{"compound": "gaseous PH2(CF3)", "system": "name: (trifluoromethyl)phosphine", "method": "CCSD(T)//ωB97X-D3(BJ)", "remark": "not checked against measurements; the ion is at best metastable", "adiabatic electron affinity [eV]": -0.67, "anion vertical detachment energy [eV]": 1.11}
{"compound": "gaseous BHCl2", "system": "name: dichloroborane", "method": "ωB97M-V//ωB97X-D3(BJ)", "remark": "not checked against measurements", "adiabatic electron affinity [eV]": 0.15, "anion vertical detachment energy [eV]": 1.13}
{"compound": "gaseous IrCp(cod)", "system": "name: (1,5-cyclooctadiene)(cyclopentadienyl)iridium", "method": "r2SCAN-D4//ωB97X-D3(BJ)", "remark": "not checked against measurements; the ion is at best metastable", "adiabatic electron affinity [eV]": -0.50, "anion vertical detachment energy [eV]": 0.37}
{"compound": "gaseous AlMe2(nPr)", "system": "name: dimethyl(propyl)aluminium", "method": "B2GP-PLYP-D3(BJ)//ωB97X-D3(BJ)", "remark": "not checked against measurements; the ion is at best metastable", "adiabatic electron affinity [eV]": -0.06, "anion vertical detachment energy [eV]": 0.66}